Calculations on Y₂Al₂C₃ [No. 166] with HSE yield a theoretical band gap Eg of 0.0 eV.
With HSE, we obtain for MgPd5Si [P4/mmm] a theoretical band gap Eg of 0.0 eV.
With r²SCAN, we obtain for AuGeTeO₆ [No. 5] a theoretical band gap Eg of 0.7 eV.
With r2SCAN+rVV10, we obtain for MgSc₂Te₄ [No. 166] a theoretical band gap Eg of 1.2 eV.
Calculations on Ba₃₁LaTi₇BN₃₂ [No. 1] with r2SCANh yield a theoretical band gap Eg of 1.8 eV.
With r²SCAN, we obtain for W₈N₁₂H [No. 8] (spin-unpolarized) a theoretical band gap Eg of 0.0 eV.
Calculations on YGaO3 [Pnma] with HSE yield a theoretical band gap Eg of 4.7 eV.
Calculations on Mg4TeSe3 [P-3m1] with HSE yield a theoretical band gap Eg of 1.7 eV.
Calculations on MgZn₃Se₄ [No. 215] with HSE yield a theoretical band gap Eg of 2.7 eV.
With HSE, we obtain for Ru(N₂)₂(CN)₂ [No. 42] a theoretical band gap Eg of 3.4 eV.
With HSE, we obtain for ZnSnN₂ [No. 26] a theoretical band gap Eg of 1.3 eV.
Calculations on FeSi₂₂O₄₄(PO₄) [No. 1] with HSE yield a theoretical band gap Eg of 5.0 eV.
Calculations on Ba3GeO5 [P4/ncc] with HSE yield a theoretical band gap Eg of 4.7 eV.
With HSE, we obtain for TiNF [No. 59] a theoretical band gap Eg of 1.7 eV.
With r²SCAN, we obtain for TiOsIrGa [No. 42] (spin-unpolarized) a theoretical band gap Eg of 0.1 eV.
Calculations on NaHf₃N₄ [No. 194] with r²SCAN yield a theoretical band gap Eg of 0.2 eV.
Calculations on Gd₁₆Si₈O₃₉ [No. 1] with HSE yield a theoretical band gap Eg of 4.2 eV.
Calculations on Ca₂AuBi [No. 225] with r²SCAN (remark: without spin-orbit coupling) yield a theoretical band gap Eg of 0.2 eV.
Calculations on Ti₂CoAl₃ [No. 123] with r²SCAN yield a theoretical band gap Eg of 0.0 eV.
With HSE, we obtain for Al5O6(AsO4) [Pmn21] a theoretical band gap Eg of 5.8 eV.
With HSE, we obtain for ZnSnO₂ [No. 58] a theoretical band gap Eg of 3.2 eV.
Calculations on HgZn3O4 [I-4m2] with DD-r2SCANH with spin-orbit coupling yield a theoretical band gap Eg of 2.9 eV.
With r2SCAN+rVV10, we obtain for Co₄Ge₃Sb₆Se₃ [No. 148] a theoretical band gap Eg of 0.6 eV.
With HSE, we obtain for PbGaF7 [P21] a theoretical band gap Eg of 3.5 eV.